DFT results

r2SCAN meta-GGA predicts that wurtz-stannite CdAg$_{2}$GeS$_{4}$ has a first-order pressure coefficient of the electronic gap of 39.4 meV/GPa, a calculated band gap volume deformation potential of -2.30 eV, a calculated hydrostatic deformation potential of the lowest direct gap (dE/d ln V) of -2.30 eV and an incompressibility K of 58.4 GPa.
r2SCAN+rVV10 predicts that Cs2NaErCl6 (Fm-3m) (remark: 4f levels left out) has a first-order pressure coefficient of the electronic gap of -20.0 meV/GPa, a calculated band gap volume deformation potential of 0.50 eV, a calculated hydrostatic deformation potential of the lowest direct gap (dE/d ln V) of 0.50 eV and an incompressibility K of 25.1 GPa.
r2SCAN+U predicts that trigonal MnCaSrF$_{6}$ (P312, #149) has a first-order pressure coefficient of the electronic gap of -15.6 meV/GPa, a calculated band gap volume deformation potential of 0.93 eV, a calculated hydrostatic deformation potential of the lowest direct gap (dE/d ln V) of 0.46 eV, a volume scaling exponent of the magnetic moment of 0.00 and an incompressibility K of 59.6 GPa.
r2SCAN+rVV10 gives monoclinic BiSnSr$_{2}$P (P2$_{1}$/m, #11) a first-order pressure coefficient of the electronic gap of 70.0 meV/GPa, a calculated band gap volume deformation potential of -2.36 eV, a calculated hydrostatic deformation potential of the lowest direct gap (dE/d ln V) of -2.22 eV and an incompressibility K of 33.8 GPa.
r2SCAN+rVV10 gives monoclinic MnLaSe$_{3}$ (P2$_{1}$/c, #14) a first-order pressure coefficient of the electronic gap of -33.1 meV/GPa, a calculated band gap volume deformation potential of 1.45 eV, a calculated hydrostatic deformation potential of the lowest direct gap (dE/d ln V) of 1.47 eV, a volume scaling exponent of the magnetic moment of 0.27 and an incompressibility K of 43.8 GPa.
r2SCAN+U predicts that Fe4OF7 (Cmc21) has a first-order pressure coefficient of the electronic gap of -16.8 meV/GPa, a calculated band gap volume deformation potential of 1.86 eV, a calculated hydrostatic deformation potential of the lowest direct gap (dE/d ln V) of 0.74 eV, a volume scaling exponent of the magnetic moment of 0.09 and an incompressibility K of 111 GPa.
r2SCAN meta-GGA gives CeSF (P4/nmm) a first-order pressure coefficient of the electronic gap of -66.4 meV/GPa, a calculated band gap volume deformation potential of 6.60 eV, a calculated hydrostatic deformation potential of the lowest direct gap (dE/d ln V) of 6.60 eV, a volume scaling exponent of the magnetic moment of 0.09 and an incompressibility K of 99.4 GPa.
r2SCAN+rVV10 gives tetragonal In$_{2}$SiTe (I-42d, #122) a first-order pressure coefficient of the electronic gap of 107 meV/GPa, a calculated band gap volume deformation potential of -5.18 eV, a calculated hydrostatic deformation potential of the lowest direct gap (dE/d ln V) of -5.18 eV and an incompressibility K of 48.4 GPa.
r2SCAN meta-GGA predicts that Na5OsO6 (C2/m) has a first-order pressure coefficient of the electronic gap of -4.7 meV/GPa, a calculated band gap volume deformation potential of 0.31 eV, a calculated hydrostatic deformation potential of the lowest direct gap (dE/d ln V) of 0.25 eV, a volume scaling exponent of the magnetic moment of 0.19 and an incompressibility K of 65.3 GPa.
r2SCAN+rVV10 predicts that orthorhombic AuSO$_{4}$ (Pbca, #61) has a first-order pressure coefficient of the electronic gap of 29.1 meV/GPa, a calculated band gap volume deformation potential of -0.71 eV, a calculated hydrostatic deformation potential of the lowest direct gap (dE/d ln V) of -0.21 eV and an incompressibility K of 24.3 GPa.
r2SCAN meta-GGA gives monoclinic PtNiSc$_{2}$Sb$_{2}$ (Pm, #6) a first-order pressure coefficient of the electronic gap of 1.1 meV/GPa, a calculated band gap volume deformation potential of -0.13 eV, a calculated hydrostatic deformation potential of the lowest direct gap (dE/d ln V) of -0.39 eV and an incompressibility K of 117 GPa.
r2SCAN meta-GGA gives briartite (FeCu$_{2}$GeS$_{4}$) a first-order pressure coefficient of the electronic gap of -16.7 meV/GPa, a calculated band gap volume deformation potential of 1.38 eV, a calculated hydrostatic deformation potential of the lowest direct gap (dE/d ln V) of 1.16 eV, a volume scaling exponent of the magnetic moment of 0.16 and an incompressibility K of 82.6 GPa.
r2SCAN+rVV10 gives monoclinic SnCaSr$_{2}$Te$_{4}$ (P2/m, #10) a first-order pressure coefficient of the electronic gap of -104 meV/GPa, a calculated band gap volume deformation potential of 4.13 eV, a calculated hydrostatic deformation potential of the lowest direct gap (dE/d ln V) of -0.06 eV and an incompressibility K of 39.8 GPa.
r2SCAN+rVV10 predicts that monoclinic C$_{11}$H$_{14}$N$_{2}$O$_{4}$ (P2$_{1}$, #4) has a first-order pressure coefficient of the electronic gap of -41.2 meV/GPa, a calculated band gap volume deformation potential of 0.57 eV, a calculated hydrostatic deformation potential of the lowest direct gap (dE/d ln V) of 0.57 eV and an incompressibility K of 13.9 GPa.
r2SCAN meta-GGA predicts that cubic MoCaSrBaO$_{6}$ (F-43m, #216) has a first-order pressure coefficient of the electronic gap of 11.9 meV/GPa, a calculated band gap volume deformation potential of -1.50 eV, a calculated hydrostatic deformation potential of the lowest direct gap (dE/d ln V) of -1.58 eV and an incompressibility K of 126 GPa.
r2SCAN+rVV10 gives Ba2YScS5 (Cmc21) a first-order pressure coefficient of the electronic gap of -57.1 meV/GPa, a calculated band gap volume deformation potential of 2.95 eV, a calculated hydrostatic deformation potential of the lowest direct gap (dE/d ln V) of 2.38 eV and an incompressibility K of 51.6 GPa.
r2SCAN+U predicts that tetragonal CrIn$_{2}$ZnF$_{6}$ (I4/mmm, #139) has a first-order pressure coefficient of the electronic gap of -85.9 meV/GPa, a calculated band gap volume deformation potential of 5.05 eV, a calculated hydrostatic deformation potential of the lowest direct gap (dE/d ln V) of 5.37 eV, a volume scaling exponent of the magnetic moment of 0.04 and an incompressibility K of 58.8 GPa.
r2SCAN meta-GGA predicts that tetragonal AlCo$_{2}$Ta$_{2}$Sb (I-42d, #122) has a first-order pressure coefficient of the electronic gap of 2.4 meV/GPa, a calculated band gap volume deformation potential of -0.44 eV, a calculated hydrostatic deformation potential of the lowest direct gap (dE/d ln V) of -0.44 eV and an incompressibility K of 184 GPa.
r2SCAN+U gives rhombohedral InCrB$_{2}$O$_{6}$ (R-3, #148) a first-order pressure coefficient of the electronic gap of 22.6 meV/GPa, a calculated band gap volume deformation potential of -4.18 eV, a calculated hydrostatic deformation potential of the lowest direct gap (dE/d ln V) of -4.05 eV, a volume scaling exponent of the magnetic moment of 0.13 and an incompressibility K of 185 GPa.
r2SCAN meta-GGA predicts that Pb5As3O9Cl (P63/m) has a first-order pressure coefficient of the electronic gap of -66.5 meV/GPa, a calculated band gap volume deformation potential of 2.75 eV, a calculated hydrostatic deformation potential of the lowest direct gap (dE/d ln V) of 1.61 eV and an incompressibility K of 41.3 GPa.
r2SCAN meta-GGA predicts that Cs2Li2GeO4 (P-1) has a first-order pressure coefficient of the electronic gap of 143 meV/GPa, a calculated band gap volume deformation potential of -5.18 eV, a calculated hydrostatic deformation potential of the lowest direct gap (dE/d ln V) of -4.96 eV and an incompressibility K of 36.3 GPa.
r2SCAN meta-GGA predicts that monoclinic Al$_{3}$BN$_{4}$ (Cm, #8) has a first-order pressure coefficient of the electronic gap of 28.1 meV/GPa, a calculated band gap volume deformation potential of -6.46 eV, a calculated hydrostatic deformation potential of the lowest direct gap (dE/d ln V) of -6.46 eV and an incompressibility K of 230 GPa.
r2SCAN+U gives Ni2SiO4 (Pnma) a first-order pressure coefficient of the electronic gap of 9.0 meV/GPa, a calculated band gap volume deformation potential of -1.43 eV, a calculated hydrostatic deformation potential of the lowest direct gap (dE/d ln V) of -1.38 eV, a volume scaling exponent of the magnetic moment of 0.05 and an incompressibility K of 160 GPa. Experimentally, Ni2SiO4 (Pnma) has a bulk modulus of 165.3 GPa (olivine, single crystal, 298 K, adiabatic, Hill average of single-crystal constants, Brillouin scattering).
r2SCAN meta-GGA gives triclinic BiSrBaSbO$_{6}$ (P-1, #2) a first-order pressure coefficient of the electronic gap of 16.6 meV/GPa, a calculated band gap volume deformation potential of -2.20 eV and an incompressibility K of 133 GPa.
r2SCAN meta-GGA predicts that NbIrZn2 (F-43m) has a first-order pressure coefficient of the electronic gap of 6.5 meV/GPa, a calculated band gap volume deformation potential of -1.28 eV, a calculated hydrostatic deformation potential of the lowest direct gap (dE/d ln V) of -2.23 eV and an incompressibility K of 197 GPa.
r2SCAN+rVV10 predicts that monoclinic C$_{4}$H$_{10}$Hg$_{2}$O$_{6}$P$_{2}$ (P2$_{1}$/c, #14) has a first-order pressure coefficient of the electronic gap of 37.6 meV/GPa, a calculated band gap volume deformation potential of -1.10 eV, a calculated hydrostatic deformation potential of the lowest direct gap (dE/d ln V) of -0.62 eV and an incompressibility K of 29.2 GPa.
r2SCAN+rVV10 gives monoclinic GeSb$_{4}$S$_{7}$ (P2$_{1}$/m, #11) a first-order pressure coefficient of the electronic gap of -47.3 meV/GPa, a calculated band gap volume deformation potential of 1.18 eV, a calculated hydrostatic deformation potential of the lowest direct gap (dE/d ln V) of 0.67 eV and an incompressibility K of 24.9 GPa.
r2SCAN+rVV10 gives triclinic C$_{15}$H$_{26}$Br$_{2}$N$_{2}$Zn (P1, #1) a first-order pressure coefficient of the electronic gap of 104 meV/GPa, a calculated band gap volume deformation potential of -1.28 eV, a calculated hydrostatic deformation potential of the lowest direct gap (dE/d ln V) of -0.95 eV and an incompressibility K of 12.3 GPa.
r2SCAN+U predicts that triclinic V$_{4}$MnO$_{12}$ (P1, #1) has a first-order pressure coefficient of the electronic gap of 14.3 meV/GPa, a calculated band gap volume deformation potential of -1.26 eV, a volume scaling exponent of the magnetic moment of 0.26 and an incompressibility K of 87.7 GPa.
r2SCAN meta-GGA gives SrInTaO5 (C2/c) a first-order pressure coefficient of the electronic gap of 79.7 meV/GPa, a calculated band gap volume deformation potential of -6.01 eV, a calculated hydrostatic deformation potential of the lowest direct gap (dE/d ln V) of -5.88 eV and an incompressibility K of 75.5 GPa.
r2SCAN meta-GGA gives orthorhombic Sn$_{7}$Ti$_{3}$O$_{20}$ (Cmmm, #65) a first-order pressure coefficient of the electronic gap of 15.5 meV/GPa, a calculated band gap volume deformation potential of -3.28 eV, a calculated hydrostatic deformation potential of the lowest direct gap (dE/d ln V) of -3.28 eV and an incompressibility K of 212 GPa.
r2SCAN+rVV10 predicts that rhombohedral Cd$_{4}$Te$_{3}$Se (R3m, #160) has a first-order pressure coefficient of the electronic gap of 34.7 meV/GPa, a calculated band gap volume deformation potential of -1.56 eV, a calculated hydrostatic deformation potential of the lowest direct gap (dE/d ln V) of -1.56 eV and an incompressibility K of 44.9 GPa.